Calculated properties

PET-OMat, by classical dynamics run on Ni2Fe3Mn3Zr4 (#187), element: Mn, temperature: 1200, vacancies: 2 (remark: an upper limit) finished: log₁₀ of the manganese self-diffusion coefficient (or its upper limit) from molecular dynamics with a universal machine-learning potential at 1200 K with 2% of Mn sites vacant = -8.04 cm²/s